When the etch step (*O)3Si(CH3) + HF(g) → (*O)2SiF(CH3) + *OH (HF breaking the Si-O back bond) on amorphous SiO2 surface bearing 4.1 Si-CH3 groups per square nanometer (Si site with initial Si-O bond lengths of 1.61, 1.64 and 1.66 Å and Si-C of 1.84 Å, cleavage of the 1.66 Å bond, 1.45 nm² surface cell) is calculated with r2SCAN+rVV10 (remark: one patch of a glass that a learned potential made; one site of one small amorphous model; charges from the smooth valence density), the partial charge (Bader) on the reacting oxygen at the transition state is -1.57 e, the partial charge (Bader) on the reacting silicon at the transition state is 3.11 e, the partial charge (Bader) on the reacting fluorine at the transition state is -0.81 e and the partial charge (Bader) on the reacting hydrogen at the transition state is 0.70 e.